Simulation summary

According to DFT-r2SCAN, In$_{2}$B$_{2}$NSb$_{3}$ (space group No. 156) has a N(E) within ~0.2 eV of E$_{F}$ of 0.188 states/eV per atom.

According to DFT-r2SCAN, LaAl$_{2}$C$_{2}$ (space group No. 164) has a N(E) within ~0.2 eV of E$_{F}$ of 0.239 states/eV per atom, an intraband plasma frequency ω$_{p}$ (isotropic average) of 4.499 eV, a basal-plane Drude plasma energy ħω_p of 5.435 eV, a c-axis unscreened plasma energy of 1.279 eV, an orientation-averaged ρλ product of 17.20 10⁻¹⁶ Ω m² and an ab-plane ρ × λ of 11.90 10⁻¹⁶ Ω m².

At the r2SCAN+SOC level, Zr$_{4}$TiCu (space group No. 123) shows a N(E) within ~0.2 eV of E$_{F}$ of 1.168 states/eV per atom.

At the optB86b-vdW level, BeCu$_{2}$SnTe$_{4}$ (space group No. 121) shows a N(E) within ~0.2 eV of E$_{F}$ of 0.172 states/eV per atom.

According to DFT-PBEsol, AlB2-type MgB$_{2}$ (uniaxial [11-20] strain of +3%) has a N(E) within ~0.2 eV of E$_{F}$ of 0.238 states/eV per atom, an average Fermi velocity of 8.366 10⁵ m/s, a strain-induced change in total energy of 10.93 meV per atom and a longitudinal stress in uniaxial tension (+) or compression (−) of 11.90 GPa.

According to DFT (LDA), OsCu$_{5}$ (space group No. 65) has a N(E) within ~0.2 eV of E$_{F}$ of 0.708 states/eV per atom.

At the DFT-PBEsol level, PdAuZn (space group Cm) (-1.5% biaxial strain in the (001) plane) shows a N(E) within ~0.2 eV of E$_{F}$ of 0.224 states/eV per atom, a strain-induced change in total energy of 4.786 meV per atom and an average of the two in-plane principal stresses (tension taken as positive) of -3.532 GPa.

At the DFT (LDA) level, B2 RuAl ((110) in-plane biaxial strain of +1.5%) shows a N(E) within ~0.2 eV of E$_{F}$ of 0.778 states/eV per atom, an average Fermi velocity of 5.656 10⁵ m/s, a strain-induced change in total energy of 7.509 meV per atom and an average of the two in-plane principal stresses (tension taken as positive) of 6.206 GPa.

According to DFT-PBEsol, ZrAu$_{2}$ (space group No. 139) has a N(E) within ~0.2 eV of E$_{F}$ of 0.542 states/eV per atom and an average Fermi velocity of 2.481 10⁵ m/s.

At the DFT-PBEsol level, Mo$_{2}$Ru$_{4}$AgAl (space group No. 166) (uniaxial [0001] strain of -2.4%) shows a N(E) within ~0.2 eV of E$_{F}$ of 0.354 states/eV per atom, a strain-induced change in total energy of 8.332 meV per atom and a longitudinal stress in uniaxial tension (+) or compression (−) of -7.997 GPa.

According to PBEsol+SOC, CoB (space group No. 194) has a N(E) within ~0.2 eV of E$_{F}$ of 0.202 states/eV per atom.

According to DFT-HSE06, Ti$_{2}$Nb$_{2}$CN$_{3}$ (space group No. 44) has a N(E) within ~0.2 eV of E$_{F}$ of 0.320 states/eV per atom.

According to DFT-r2SCAN, Ba2LaZrO6 (space group C2/m) (-0.8% uniaxial strain along [010]) has a N(E) within ~0.2 eV of E$_{F}$ of 1.039 states/eV per atom, a strain-induced change in total energy of 0.384 meV per atom and a longitudinal stress in uniaxial tension (+) or compression (−) of -1.024 GPa.

At the DFT-r2SCAN level, BaSrHfNbO$_{6}$ (space group No. 216) shows a N(E) within ~0.2 eV of E$_{F}$ of 0.231 states/eV per atom.

According to DFT (LDA), NbWS$_{2}$Te$_{2}$ (space group No. 187) has a N(E) within ~0.2 eV of E$_{F}$ of 0.828 states/eV per atom.

At the DFT-HSE06 level, Mg2PtPd (space group I4/mmm) shows a N(E) within ~0.2 eV of E$_{F}$ of 0.207 states/eV per atom and an average Fermi velocity of 11.23 10⁵ m/s.

At the HSEsol level, NbVRuC (space group No. 187) shows a N(E) within ~0.2 eV of E$_{F}$ of 0.492 states/eV per atom.

According to DFT-PBEsol, Sc$_{5}$SbP$_{4}$ (space group No. 71) (at the lattice parameters of Y$_{5}$SbP$_{4}$) has a N(E) within ~0.2 eV of E$_{F}$ of 0.173 states/eV per atom.

At the DFT-PBEsol level, LiRh$_{2}$In (space group No. 225) shows a N(E) within ~0.2 eV of E$_{F}$ of 0.812 states/eV per atom and an average Fermi velocity of 4.674 10⁵ m/s.

According to DFT-PBEsol, AlPbP (space group No. 160) has a N(E) within ~0.2 eV of E$_{F}$ of 0.407 states/eV per atom.

At the revTPSS level, Sc$_{2}$GeTe (space group No. 194) shows a N(E) within ~0.2 eV of E$_{F}$ of 0.219 states/eV per atom.

At the WC level, NiSn$_{2}$ (space group No. 225) shows a N(E) within ~0.2 eV of E$_{F}$ of 0.410 states/eV per atom and an average Fermi velocity of 8.364 10⁵ m/s.

At the HSEsol level, NiRu$_{2}$ (space group No. 164) shows a N(E) within ~0.2 eV of E$_{F}$ of 0.964 states/eV per atom and an average Fermi velocity of 5.184 10⁵ m/s.

According to HISS, Ni2AuZn3 (space group P4/mmm) has a N(E) within ~0.2 eV of E$_{F}$ of 0.250 states/eV per atom.

At the DFT-r2SCAN level, Sc$_{3}$S$_{2}$ (space group No. 166) (uniaxial [0001] strain of +2.4%) shows a N(E) within ~0.2 eV of E$_{F}$ of 0.857 states/eV per atom, an intraband plasma frequency ω$_{p}$ (isotropic average) of 2.392 eV, a basal-plane Drude plasma energy ħω_p of 2.208 eV, a c-axis unscreened plasma energy of 2.722 eV, an orientation-averaged ρλ product of 21.89 10⁻¹⁶ Ω m² and an ab-plane ρ × λ of 24.20 10⁻¹⁶ Ω m².

According to DFT (LDA), V$_{3}$Mo$_{2}$ (space group No. 166) has a N(E) within ~0.2 eV of E$_{F}$ of 0.786 states/eV per atom.

According to GAM, AuCuAl (space group Ama2) has a N(E) within ~0.2 eV of E$_{F}$ of 0.258 states/eV per atom.

At the BEEF-vdW level, TaRu$_{2}$Al (space group No. 225) (at the lattice parameters of TaCo$_{2}$Al) shows a N(E) within ~0.2 eV of E$_{F}$ of 0.045 states/eV per atom.

At the DFT-HSE06 level, CaLi$_{2}$As$_{2}$ (space group No. 164) shows a N(E) within ~0.2 eV of E$_{F}$ of 0.465 states/eV per atom.

According to DFT-r2SCAN, BaPdZnIn (space group R3m) (on the lattice of BaAuZnIn) has a N(E) within ~0.2 eV of E$_{F}$ of 0.531 states/eV per atom and an average Fermi velocity of 4.881 10⁵ m/s.

According to DFT-r2SCAN, BaAg$_{5}$ (space group No. 216) has a N(E) within ~0.2 eV of E$_{F}$ of 0.646 states/eV per atom.

According to SCAN+rVV10, Ti$_{4}$AlGe (space group No. 97) has a N(E) within ~0.2 eV of E$_{F}$ of 0.726 states/eV per atom.